Calculated properties

zinc-blende GaAs, tin–hydrogen complex (Sn_Ga–H_i), charge +1, spin 1/2, about C3v symmetry, nucleus: Ga with 4 As at 2.45 to 2.47 Å, 6.91 Å from the atom with the most spin, mean of 3 alike by HSE06 (remark: this charge is never the stable one; the isotropic part lacks core polarization) => isotropic ⁶⁹Ga hyperfine coupling a 13.5 MHz, axial ⁶⁹Ga hyperfine coupling b (A∥ = a + 2b) 0.47 MHz
rhombohedral BaTiO3 in R3m, niobium atom occupying a barium lattice site by r²SCAN => Bader charge of the Nb atom (defect charge +3) 2.77 e, Bader charge of the Nb atom (defect charge +2) 2.38 e
fluorinated (-111)-oriented slab of monoclinic HfO2 with 18.3 × 10¹⁴ fluorine atoms per cm², ligand transfer F* + PCl3 → Cl* + PFCl2, which hands Cl to a top Hf atom (originally bonded to 5 F and 3 O), simulation cell with a 1.31 nm² cross-section parallel to the surface by r2SCAN+rVV10 (remark: the starting site has a lower form; the surface is metastable, as it has a lower form) => Bader charge of the reacting Hf atom at the transition state 2.81 e, Bader charge of the reacting F atom at the transition state -0.71 e, Bader charge of the reacting P atom at the transition state 1.62 e, Bader charge of the reacting Cl atom at the transition state -0.53 e
amorphous HfO2 on monolayer WSe2, W atom (bonded to 5 Se at 2.48 to 2.53 Å and 1 W at 3.14 Å; 2.6 Å from the defect's centre; 3.1 Å into the monolayer WSe2 from the other interface) at a Se vacancy (charge -2; 1.6 Å into the monolayer WSe2 from the interface) in a stack by PBEsol ΔSCF on HSE06+D3(BJ) geometries (remark: atoms' shifts narrowly missed their lab check; one small model of the interface) => core-level W 4f binding-energy shift (relative to the same atom without the defect) -1.19 eV, initial-state part of the W 4f shift (relative to the same atom without the defect) -1.14 eV, final-state (screening) part of the W 4f shift (relative to the same atom without the defect) -0.05 eV
diamond (C), carbon–carbon complex (C_i–C_i), charge -1, C1 symmetry, local vibrational mode: the 2nd highest of 9 found about its light atoms by HSE06 at r2SCAN's lattice => harmonic wavenumber 1847 cm-1
amorphous In-Zn oxide (In:Zn = 2:1), O atom (bonded to 2 In and 2 Zn; 2.85 Å from the defect) at an O vacancy holding one H (charge +1; as H on metal; the missing O was bonded to 1 In and 2 Zn; nearest metals Zn at 1.9 Å, In at 1.9 Å, Zn at 2.4 Å, In at 3.4 Å and In at 3.5 Å) by r²SCAN (remark: not checked against measurements; a learned potential made the glass; without the cell's charged background, about 0.2 eV higher per unit of positive charge; with the core hole its sign may differ) => initial-state O 1s binding-energy shift (relative to its element's mean in the defect-free film) 0.11 eV, initial-state O 1s binding-energy shift (relative to the same atom without the defect) 0.16 eV
cubic Si in Fd-3m, Fe substituting for Si at the 90° Shockley partial, Burgers vector 1/6⟨112⟩, line along ⟨110⟩, glide plane (111), core structure: glide set, with the single-period reconstruction, one defect per 15.4 Å of line by HSE06 on r2SCAN geometries (remark: not checked against measurements) => most stable charge state (at the core, Fermi level at mid-gap) 0.00 e, most stable charge state (in the bulk, Fermi level at mid-gap) -1 e, transition level above the bulk valence band (0/-1, at the core) 0.67 eV, transition level above the bulk valence band (+1/0, in the bulk) 0.11 eV, transition level above the bulk valence band (0/-1, in the bulk) 0.40 eV
reaction CoCl2* + Al* → AlCl* + CoCl* on Al/Co-terminated CoAl(110) precovered with 14.3 Al per nm², 0.91 nm² of surface per periodic cell by harmonic transition-state theory on r2SCAN+rVV10//rev-vdW-DF2 (remark: the same calculation in rev-vdW-DF2 missed its lab check on clean surfaces' barriers; an adsorbed state may be short-lived; it may split as it lands; the barrier may be too low, as DFT didn't follow the whole path; DFT didn't follow the whole path; the slab's lower magnetic state isn't used; may be too fast, as any rise to the separated fragments isn't counted) => log10 of the forward rate constant in s⁻¹ (200 °C, per site at unit coverages) 10.4, log10 of the forward rate constant in s⁻¹ (300 °C, per site at unit coverages) 10.8, log10 of the forward rate constant in s⁻¹ (400 °C, per site at unit coverages) 11.1
m-ZrO2, aluminum–vacancy complex (Al_Zr–V_O), charge 0, spin 1/2, on the O site with 3 Zr at a mean 2.09 Å, about C1 symmetry, nucleus: Zr with 6 O at 2.04 to 2.29 Å, 3.45 Å from the atom with the most spin by r2SCAN on HSE06 geometries => net spin on the atom (in its Voronoi cell) 0.253 electrons
wurtzite AlN in P63mc, Fe on Al's site, charge 0, spin 5/2, about C3v symmetry by r2SCAN on HSE06 geometries => net spin on all the Al atoms 0.14 electrons, net spin on all the Fe atoms 3.98 electrons, net spin on all the N atoms 0.88 electrons
the reaction 5 Ti(C6H6)2(g) + 3/2 Si3H8(g) → Ti5Si3(s) + 10 C6H6(g) + 3 H2(g) + 3/2 SiH4(g) by CCSD(T) with measured sublimation enthalpies and rev-vdW-DF2's formation energy of the solid => reaction enthalpy at 298 K -6.40 eV
a Si dangling bond (backed by two O and one Si) with added CH3 near the interface of SiO2 on Si0.75Ge0.25(110) strained to Si, 1.4 Å into the amorphous SiO2 from interface 1 by r²SCAN (remark: one site in one model; the site was built around H, so may be tight; a lower structure may be missing; not checked against measurements) => passivation reaction energy (negative if exothermic) exchanging atoms with graphite and H2 molecules (Fermi level at mid-gap of Si0.75Ge0.25) -2.08 eV, passivation reaction energy (negative if exothermic) from CH4, releasing 1/2 H2 (Fermi level at mid-gap of Si0.75Ge0.25) -0.84 eV
a-InZnO (In:Zn = 5:1), O atom (bonded to 4 In; 2.75 Å from the defect) at interstitial H (charge -1; as a hydroxyl; nearest metals In at 2.4 Å, Zn at 2.5 Å, In at 2.7 Å, In at 2.9 Å and In at 2.9 Å) by HSE06 on r2SCAN geometries (remark: such values missed their lab check; a learned potential made the glass; it may ionize in a larger cell; metals trap two of the electrons, and in HSE06 such forms are almost never as stable as charge +1) => quadrupole coupling C_Q of ¹⁷O -1.67 MHz
β-Si3N4(0001) with NH2 and NH coverages of 6.0 and 6.0 nm⁻², band of the rock of NH2 bonded to Si (mixed with the Si-N stretch of NH2 bonded to Si; motion of the slab's own bonds; the lower in wavenumber of 2 such; one mode per cell) at the reacting site after the step N-H* + N-Hf(NH2)3* → (N)2Hf(NH2)2* + NH3 (earlier: HfCl4 binds at N-H and loses Cl as HCl, then NH3 replaces the grafted group's Cl with NH2, releasing HCl (three times)), cell covering 1.5 square nanometres by r2SCAN+rVV10 (remark: the product may have lower forms; less sure, as it couples to atoms that were held) => share of the named motion in the band 43 %
cubic ZrN in Fm-3m, fully relaxed (001)[100] shear deformation by r²SCAN => distance between the Zr-N neighbours that the load stretches most (at 17.5% shear strain) 2.350 Å, distance between the Zr-N neighbours that the load stretches most (at 21% shear strain) 2.382 Å, distance between the Zr-N neighbours that the load stretches most (at 24.5% shear strain) 2.423 Å, distance between the Zr-N neighbours that the load stretches most (at 28% shear strain) 2.478 Å, distance between the Zr-N neighbours that the load stretches most (at 30.4% shear strain) 2.526 Å, distance between the Zr-N neighbours that the load stretches most (at 31.5% shear strain) 2.553 Å
gas-phase dissociative electron attachment e⁻ + Sc(OH)(OEt)2 → Sc(OH)(OEt)⁻ + OEt by ωB97M-V//ωB97X-D3(BJ) (remark: not checked against measurements; a structure keeps a stray imaginary mode) => thermochemical threshold energy at 0 K 4.18 eV